With HSE12, we obtain for Co2NiCu3Al6 (P1) a near-Fermi-level density of states (DOS, window half-width ≈ 0.4 eV) of 0.169 states/eV per atom, a spin polarisation of the electronic states near the Fermi level of -9.89 % and a maximum site-projected spin moment of 1.522 Bohr magnetons. With r2SCAN, we obtain for a (001) film of BaRhIn2 (about 8 Å thick, with Al for the outermost In) a work function φ of 3.66 eV. Calculations on intermetallic Ir3Co (100) (Imm2, no. 44) (6.7 Å slab) with HSE06 yield a calculated Eg of 0.00 eV. Calculations on La3Co3Bi (P63/m) with SevenNet-l3i5 (machine-learned potential) yield a formation energy of -0.43 eV per atom. Calculations on AlB2 (P6/mmm) with TPSS yield a near-Fermi-level density of states (DOS, window half-width ≈ 0.4 eV) of 0.138 states/eV per atom. With PBEsol, we obtain for Cl3 Cr1 Cs2 I3 In1 (Fmm2, no. 42) a volume per atom of 35.0 Å^3/atom. With r2SCAN, we obtain for the (11-20) surface of HfZr2NbN4 (R3m) (6.4 Å film) a surface energy per unit area of 2.69 J m-2. In experiments on bulk Mg2Ge (fluorite, Fm-3m), the smallest direct gap is 1.6 eV (Γ15 to Γ1 transition, from optical spectra). With HSE06, we obtain for the (110) surface of antifluorite Mg2Ge (Fm-3m) (11.2 Å film) a calculated Eg (direct) of 0.657 eV. Calculations on TiHf2NbO8 (Pmm2) with r2SCAN+SOC yield a near-Fermi-level density of states (DOS, window half-width ≈ 0.4 eV) of 0.150 states/eV per atom. With PBEsol, we obtain for strontium magnesium fluoride (SrMg2F6) (P-31m, no. 162) a calculated Eg (direct) of 7.133 eV. With DD-RSH-CAM, we obtain for a neutral interstitial hydrogen atom in Ba1 I1 O6 Rh1 (P312, no. 149) (supercell of 27 atoms) (remark: doubtful) a calculated largest spacing between adjacent energy levels near the Fermi level of 2.687 eV. With PBEsol, we obtain for lithium incorporated on the gold sublattice in intermetallic Nb6RuAu (Pm-3, no. 200) (1 out of 4) a substitutional energy of 1.97 eV.